First-principles data

compound  space group  case  method  calculated energy gap [eV]  experiment
AlBi2In  P-4m2, no. 115  +0.8% biaxial strain in the (001) plane  rSCAN  0.0  -
BeCdNI  P3m1  at 5 GPa  GW (G0W0@PBEsol)  1.5  -
cubic perovskite strontium titanium oxide  -  on the lattice of BaTiO3  HSE06  3.0  unstrained SrTiO3 (cubic perovskite, Pm-3m): band gap 3.3 eV (indirect, approximate)
TaNbC2  R-3m  -0.5% biaxial strain in the (0001) plane  MS2  0.0  -